DFT results

γ-GaSe (R3m) | HSE06+D3 | magnetic moment: 0.00 μB/atom
NTi3 (No. 167) | r²SCAN | shear modulus: 88 GPa | Young's modulus: 224 GPa
(NO2)AsF6 (nitronium hexafluoroarsenate) (No. 2) | r²SCAN+rVV10 | volume: 12.0 Å³/atom
Bi2O6S (No. 15), lead replacing bismuth | r²SCAN, against HSE06's band edges | defect's donor level, below the conduction-band bottom: 3.05 eV | defect's deepest level, from the nearer band edge: 0.99 eV | dopant acceptor level above the valence-band top: 0.99 eV
Cu2Ni3Tb (No. 191) | r²SCAN | shear modulus: 67 GPa | Young's modulus: 176 GPa
Y5Sn3 (P63/mcm) | r²SCAN+rVV10 (remark: the magnetic order is undecided) | magnetic moment: 0.03 μB/atom
Ag2CdLu (No. 225), (331) surface | r²SCAN | surface energy: 1.19 J/m2
KLiO5Si2 (No. 4) | r²SCAN+rVV10 (remark: or more) | hole mass in the heaviest direction: 50 mₑ